Formula & Symmetry & Theory & Remark & Top optical phonon [cm-1] \\
\hline
HfTa4C5 & I4/mmm & PET-OMat-S (machine-learned potential) & without LO-TO splitting & 625 \\
TiNb$_2$Mo$_3$ & P4/mmm, #123 & PET-OMat-S (machine-learned potential) & without LO-TO splitting & 260 \\
AuCuSeS$_3$ & P2$_1$/m, #11 & PBEsol & without LO-TO splitting & 430 \\
La$_2$LuScO$_6$ & P$\bar{6}$m2, #187 & PBEsol & without LO-TO splitting & 645 \\
V$_2$HfMoO$_8$ & Cmm2, #35 & PBEsol & without LO-TO splitting & 726 \\
Sr$_2$ZnPAs & Cmc2$_1$, #36 & r2SCAN & without LO-TO splitting & 260 \\
TaIr$_2$Ga & I4/mmm, #139 & PBEsol & without LO-TO splitting & 206 \\
Zr$_6$C$_2$O & Pnnm, #58 & SevenNet-l3i5 (machine-learned potential) & without LO-TO splitting & 462 \\
La$_2$C$_2$O & C2/c, #15 & r2SCAN & without LO-TO splitting & 1520 \\
Cd$_3$Hg$_2$SeTe$_4$ & R3m, #160 & PBEsol & without LO-TO splitting & 163 \\
Au$_8$Sn & I4/mmm, #139 & PBEsol & without LO-TO splitting & 130 \\
AsSeCl & P63mc & rVV10 & without LO-TO splitting & 273 \\